Calculated properties

## Ge1 O7 Si1 Y2 (space group P2₁/m, No. 11)
PBEsol results
hole conductivity effective mass (directional harmonic mean): 3.253 m_0
Hill-averaged shear modulus GH: 54.25 GPa
modulus of elasticity (Hill average): 138.8 GPa
highest Gamma-point phonon wavenumber of the calculated cell: 978.3 cm^-1
E_mix (ref. Y₂Si₂O₇ and Y₂Ge₂O₇, both P21/m): 0.174 meV per atom
Poisson's ratio νH in the Hill approximation: 0.280

## Ag2 Al1 La2 Si1 (space group P3m1, No. 156)
BEEF-vdW results
formation energy: -0.41 eV per atom

## Al2 N4 Sc1 Y1 (space group C2/m, No. 12), +1.5% biaxial strain in the (001) plane
PET-OMat-S+D3(BJ) (machine-learned potential) results
volume per atom: 10.7 A^3/atom

## zinc telluride (space group P6₄22, No. 181)
r2SCAN results
crystallographic density Dx: 6.190 g/cc
average distance from each atom to its closest neighbor: 2.690 Å
lattice parameter a: 4.297 Å
c-axis length: 9.713 Å
closest interatomic contact involving zinc: 2.690 Å
observed: ZnTe (F-43m): density 5.51 g/cm³ (300 K)

## Ba2 Nb1 O6 Tl1 (space group I4/m, No. 87)
r2SCAN results
formation energy: -2.61 eV per atom

## Ti3Mn (space group Immm)
AM05 results
density of states within about 0.2 eV of the Fermi energy: 0.929 states/eV per atom
average band velocity magnitude at EF: 2.698 10⁵ m/s

## ZnCdH2O2F2 (space group Pm)
r2SCAN results
remark: doubtful
hole conductivity effective mass (directional harmonic mean): 1.631 m_0

## Au2 Cd1 Cu1 Sc2 (space group I4/mmm, No. 139)
HSE06 results
formation energy: -0.57 eV per atom